Within r2SCAN, In3Al3N5P (P3m1, No. 156) (+0.8% biaxial strain in the (0001) plane) is found to have a volume of 14 Å³ per atom. Sc3InN4 (C2/c, No. 15) was studied in PET-OMat-S (machine-learned potential), where its volume equals 12 Å³ per atom.